Simulation summary

Within BEEF-vdW, neutral O at an interstitial site (O(i)) in triclinic Mg3ZnGa4 intermetallic (space group P-1) (32-atom cell, μ_i = μ_i(pure element)) (remark: doubtful: it includes the strain energy of another functional's geometry) is found to have a defect formation enthalpy ΔH_f of -3.71 eV.